Formula, Symmetry, Case, Functional, Result
orthorhombic V5Ge, Cmmm, -, AM05, density of states within about 0.2 eV of the Fermi level 0.910 states/eV per atom
HfTi3Al2, P-3m1, -, DFT (r2SCAN), density of states within about 0.2 eV of the Fermi level 0.958 states/eV per atom
tetragonal FeCuN, P4/nmm, 8 GPa, DFT (PBEsol), density of states within about 0.2 eV of the Fermi level 0.813 states/eV per atom; spin polarisation near the Fermi level -46.80 %; largest spin moment on one atom 1.666 μB
Ca2CuO2F2, I4/mmm, -, optB86b-vdW+U, density of states within about 0.2 eV of the Fermi level 0.102 states/eV per atom
TaMo2Si6, C222, -, DFT-LDA, density of states within about 0.2 eV of the Fermi level 0.290 states/eV per atom
orthorhombic TaMoAuPt, Pmmm, same cell size and shape as TaMoRhPt, DFT-LDA, density of states within about 0.2 eV of the Fermi level 0.957 states/eV per atom; mean Fermi velocity 3.508 10⁵ m/s
orthorhombic SnCu, Cmcm, -, DFT (PBEsol), "density of states within about 0.2 eV of the Fermi level 0.336 states/eV per atom; mean Fermi velocity 11.10 10⁵ m/s; Drude plasma energy (mean over directions) 8.347 eV; resistivity times mean free path, ρλ (mean over directions) 8.802 10⁻¹⁶ Ω m²"
HfNi5, Cmmm, -, DFT (PBEsol), density of states within about 0.2 eV of the Fermi level 1.029 states/eV per atom